Simulation summary

r2SCAN+rVV10 gives wurtzite ZnO with Al replacing Zn at the 180° domain wall on (101̄0) (zigzag-type IDB*, defect charge state +1, defect coverage of one per 201 Å² of wall) a minimum Al bond length at the lowest-energy domain-wall site of 1.78 Å, a Bader charge on Al at the lowest-energy domain-wall site of 2.56 e, a shortest Al bond length in the preferred domain of 1.79 Å and a Bader charge on Al in the energetically favored domain of 2.56 e.

r2SCAN+rVV10 gives the Al-on-Hf substitutional defect at a head-to-tail 90° domain wall parallel to (011) in polar o-phase (Pca21) HfO₂ (b↔c twin, operation (a,c,b), charge state -1, defect at (0, 0, 0) in the nonpolar parent cell, one defect per 74 Å² of domain wall) a minimum Al bond length at the lowest-energy domain-wall site of 1.92 Å, a Bader charge on Al at the lowest-energy domain-wall site of 2.60 e, a shortest Al bond length in the preferred domain of 1.91 Å and a Bader charge on Al in the energetically favored domain of 2.60 e.

r2SCAN+rVV10 predicts that Al impurity replacing Hf at the 180° DW on (010) in the polar o-phase (Pca2_1) of Hf₀.₅Zr₀.₅O₂ (with the tetragonal pattern kept and the polar layers in register, cations ordered in planes that alternate along c, at -2% biaxial strain across the polar axis, charge -1, defect at (0, 0, 0) of the non-polar parent's cell, one defect per 53 Å² of wall) has a minimum Al bond length at the lowest-energy domain-wall site of 1.83 Å, a Bader charge on Al at the lowest-energy domain-wall site of 2.59 e, a shortest Al bond length in the preferred domain of 1.84 Å and a Bader charge on Al in the energetically favored domain of 2.59 e.